amorphous oxide with a metal composition of In:Ga:Zn = 3:1:1, Zn atom (bonded to 6 O; 3.52 Å from the defect) at an O vacancy holding one H (charge +1; as H on metal; the missing O was bonded to 2 In and 2 Zn; nearest metals Zn at 1.7 Å, Zn at 1.8 Å, In at 2.5 Å, In at 2.7 Å and Zn at 3.6 Å) by LAK on r²SCAN geometries (remark: such values missed their lab check; a learned potential made the glass) => ⁶⁷Zn quadrupole coupling constant (C_Q) 16.0 MHz
Si(100)-(2×1) with the dangling bond of each dimer atom saturated by H, band of the C-H stretch of CH bonded to two C and Hf (8 modes per cell) at the reacting site after the step Si-H* + Hf(MeCp)2Me(OMe) → Si-Hf(MeCp)2(OMe)* + CH4, 1.2 nm² cell by r²SCAN+rVV10 (remark: the product may have lower forms) => harmonic vibrational frequency of the band's lowest mode 3190 cm-1, harmonic wave number of the uppermost mode in the band 3233 cm-1
solid Cr(C5H7O3)3 (C5H7O3 has SMILES COC(=O)C=C(C)[O-]), molecular crystal, space group P-1, 2 formula units per primitive cell, hypothetical packing copied from the Al analogue by r²SCAN+rVV10//rev-vdW-DF2 (remark: the same calculation in rev-vdW-DF2 missed its lab check on differences between like compounds; melting and decomposition are ignored; a very soft mode may overstate the entropy and pressure) => common logarithm of the equilibrium vapor pressure in Pa at 25 °C -5.1, common logarithm of the equilibrium vapor pressure in Pa at 75 °C -1.4, common logarithm of the equilibrium vapor pressure in Pa at 125 °C 1.3, common logarithm of the equilibrium vapor pressure in Pa at 175 °C 3.4, sublimation point at 1 Torr 416 K
reaction Al(N(CH3)2)2(Me-amd)* → Al(N(CH3)2)(Me-amd)* + N(CH3)2* on Al/Cu-terminated θ-CuAl2(101), Me-amd: N,N'-dimethylacetamidinate by RPBE//rev-vdW-DF2 => forward barrier Ea,fwd, referenced to the adsorbed reactant 0.41 eV, transition-state energy referenced to the vapor-phase reactant 0.28 eV
a-Ga-Zn-O (cation ratio Ga:Zn = 1:1), O atom (bonded to 2 Ga and 1 Zn at 1.83 to 1.99 Å), defect-free, quenched sample 6 by LAK on r²SCAN geometries (remark: such values missed their lab check; a learned potential made the glass) => ¹⁷O QCC (C_Q) 5.62 MHz
non-crystalline Ta2O5 carrying 4.7 OH per nm² of surface, surface O atom (bonded to 2 Ta, and to Ti of the adsorbate; 2.9 Å below the adsorbate-free surface's top heavy atom) beside the adsorbed product of the step O-Ti(NMe2)3* + H2O → O-Ti(NMe2)2(OH)* + HNMe2 (earlier: Ti(NMe2)4 binds at O-H and loses NMe2 as HNMe2), coverage 0.79 per nm² by HSE06 ΔSCF on r²SCAN+rVV10 geometries (remark: its lab check passed, but had no case like this; one small patch, and a learned potential made the glass; the surface is metastable, as it has a lower form; the product may have lower forms) => O 1s core-level binding energy (CLBE, from the surface's pre-adsorption vacuum level, aligned to one measured peak) 535.22 eV, O 1s BE shift from the substrate signal -0.10 eV
saddle point for the gas-phase WCl4I + HI → WCl3I2 + HCl protonolysis reaction, doublet path by ωB97X-D3(BJ) => d(W–Cl) of the breaking bond 2.49 angstrom, Mayer bond index of the breaking W···Cl bond 0.67, d(H–I) of the breaking bond 1.82 angstrom, Mayer bond index of the breaking H···I bond 0.58, incipient W–I bond distance 2.87 angstrom, W–I Mayer bond order (forming bond) 0.58
Hf-N cleavage by F⁻(aq) in Hf(OH)3-NHHf(OH)3 (oxidized Hf nitride surface, cluster model), 3 further explicit waters, etchant at 1 mol/L, a path on which the metal first binds the new group by r²SCAN-D4/SMD//B3LYP-D4 (remark: this method missed its lab check; the change with temperature is unreliable; the metal has fewer neighbors than in many solids, so may react far more easily than its film; the metal may hold too few waters; ωB97M-V's barriers on metals are below measured ones; forms with a further bridge, which can be much lower, were left out) => log10 of the Eyring rate constant per bond (s⁻¹) at 80 °C and 1 M etchant 4.3
Nb2N (space group P-31m), interstitial fluorine diffusion by r²SCAN+rVV10 on rescaled r²SCAN geometries (remark: not checked against measurements; the barrier for three-dimensional diffusion is at rougher settings; one hop wasn't confirmed by a DFT saddle, so a barrier may be higher) => migration barrier for 3D diffusion without ZPE correction 1.35 eV, ZPE-corrected 3D migration barrier (ZPE from r2SCAN) 1.33 eV
theta-Al2O3 (space group C2/m), Hf on Al's site next to Hf on Al's site, charge +1, spin 1/2, on the Al site with 6 O at a mean 1.93 Å and the Al site with 6 O at a mean 1.93 Å, about Cs symmetry, nucleus: Hf with 6 O at 2.02 to 2.15 Å, part of the defect and with the most spin, mean of 2 alike by HSE06 => integrated spin magnetization in the atom's Voronoi volume 0.344 electrons, l = 0 projected spin population in the atom's PAW sphere 0.002 electrons, p-orbital spin population in the atom's PAW sphere 0.005 electrons, atomic d spin population ρd (PAW sphere) 0.315 electrons
layered hexagonal GaN alloyed with Mg and Sn (16.7% and 16.7% of the cation sublattice, respectively), flat layers imposed, stress-free, one quasi-random Ga32Mg8Sn8N48 cell by LDA (remark: not checked against measurements) => lattice parameter a 3.387 angstrom, c-axis lattice constant 4.620 angstrom
monoclinic HfO2 (space group P21/c), titanium–oxygen defect pair (Ti_Hf–O_i), charge +1, spin 1/2, about C1 symmetry, nucleus: Ti with 7 O at 1.88 to 2.28 Å, part of the defect, 2.96 Å from the atom with the most spin by PBEsol on HSE06 geometries (remark: transition-metal guests' couplings missed their lab check) => isotropic hyperfine parameter a for ⁴⁷Ti 0.32 MHz, axial component of the ⁴⁷Ti hyperfine tensor, (A∥ − a_iso)/2 0.08 MHz